Computed values

crystal  symmetry  system  functional  remark  result
Sc<sub>3</sub>InGa<sub>2</sub>N<sub>6</sub>  P3m1  -3.6% biaxial strain parallel to (0001)  r2SCAN meta-GGA  -  unit-cell parameter a 3.040 Å; c-axis length 15.46 Å; ρ 6.352 g cm⁻³; mean nearest-neighbor separation 2.158 Å; shortest bond length from Sc to its first coordination sphere 2.181 Å; maximum first-shell bond length around scandium 2.200 Å
RuCoAl2  P4/mmm  -1.6% biaxial strain in the (001) plane  r2SCAN meta-GGA  -  unit-cell parameter a 2.870 Å; c-axis length 5.879 Å; ρ 7.338 g cm⁻³; mean nearest-neighbor separation 2.490 Å; shortest bond length from Ru to its first coordination sphere 2.539 Å; maximum first-shell bond length around ruthenium 2.539 Å
SnGeHf<sub>2</sub>O<sub>8</sub>  Cmm2  2 GPa  DFT (PBE)  -  unit-cell parameter a 6.708 Å; b-axis lattice constant 6.718 Å; c-axis length 6.329 Å; ρ 7.876 g cm⁻³; mean nearest-neighbor separation 1.996 Å; shortest bond length from Ge to its first coordination sphere 1.940 Å
InMnO3  P63/mmc  -0.8% biaxial strain in the (0001) plane  DFT (PBEsol)  not the ground state  unit-cell parameter a 3.339 Å; c-axis length 11.83 Å; ρ 6.329 g cm⁻³; mean nearest-neighbor separation 1.979 Å; shortest bond length from O to its first coordination sphere 1.928 Å; maximum first-shell bond length around oxygen 1.928 Å